First-principles data

ordered Ge₀.₉Si₀.₁ (I4̄m2) (biaxially strained by +2.4% in the (001) plane, cell otherwise fixed) was studied in GGA-PBEsol, where its strain energy equals 11.66 meV per atom and its mean biaxial stress (tension positive) equals 3.469 GPa.

Within GGA-PBEsol, Mg₄CdSSe₄ (Imm2) is found to have a me* of 0.19 m_e.

Within GGA-PBEsol, RePt2Ni (P4/mmm) (on the lattice of FePt2Ni) (remark: doubtful) is found to have a Fermi velocity averaged over the Fermi surface of 3.192 10⁵ m/s.

Within GGA-PBEsol, Ti₂KCP (P4mm) (biaxially strained by -2.25% in the (110) plane, cell otherwise fixed) (remark: doubtful) is found to have a DOS near EF (about ±0.2 eV) of 0.324 states/eV per atom.